DD-RSH-CAM gives a Cr dopant on an Al site in Al₇BN₈ in Cm (ordered alloy, Wyckoff position 4b, coordinated by 4 N at an average distance of 1.90 Å) (remark: less sure for a partly filled d or f shell; this method missed its lab check) an ε(2+/1+) − E_v of 0.65 eV, an E_c − ε(2+/1+) of 5.24 eV, an ε(1+/0) − E_v of 2.50 eV, an E_c − ε(1+/0) of 3.40 eV, an ε(0/1-) − E_v of 3.80 eV and an E_c − ε(0/1-) of 2.10 eV.
HSE06 (partly with r2SCAN force constants) + T-matrix and Boltzmann transport gives interstitial Si in alpha-Al2O3 in R-3c (charge +2, no free-carrier scattering, 1e20 defects/cm³) (remark: the same calculation in r2SCAN missed its lab check on dopants that give free carriers; the defect's scattering is probably a little low) an average phonon-defect scattering rate at 2 THz of 3.3 ns⁻¹, an average phonon-defect scattering rate at 3 THz of 20 ns⁻¹, an average phonon-defect scattering rate at 4 THz of 100 ns⁻¹, an average phonon-defect scattering rate at 6 THz of 380 ns⁻¹, an average phonon-defect scattering rate at 8 THz of 310 ns⁻¹ and an average phonon-defect scattering rate at 12 THz of 280 ns⁻¹.
DFT (r2SCAN) gives Os in P6₃/mmc (tensile loading in the [2-1-10] direction, uniaxial stress state) an interatomic distance for the most elongated Os–Os neighbor pair under 0% tensile strain of 2.738 Å, an interatomic distance for the most elongated Os–Os neighbor pair under 1% tensile strain of 2.765 Å, an interatomic distance for the most elongated Os–Os neighbor pair under 2.5% tensile strain of 2.807 Å, an interatomic distance for the most elongated Os–Os neighbor pair under 5% tensile strain of 2.875 Å, an interatomic distance for the most elongated Os–Os neighbor pair under 7.5% tensile strain of 2.943 Å and an interatomic distance for the most elongated Os–Os neighbor pair under 10% tensile strain of 3.012 Å.
r2SCAN ΔSCF gives an O atom (neighbours Ga at 1.82 Å (which has 4 O), Zn at 1.92 Å (4 O), Zn at 1.94 Å (5 O); 2.74 Å from the defect) at interstitial H (charge -1; as H on metal; nearest metals Ga at 1.6 Å, Ga at 2.7 Å, Zn at 2.8 Å, Zn at 3.0 Å and Ga at 3.0 Å) in amorphous ternary oxide containing gallium and zinc in a mole ratio of 2 to 1 (remark: not checked against measurements; a learned potential made the glass; usually not the lowest form at this charge; includes a lasting rearrangement of the glass; without the cell's charged background, about 0.2 eV higher per unit of positive charge) an oxygen 1s core-level binding energy minus its mean value in the film without defects of -0.88 eV.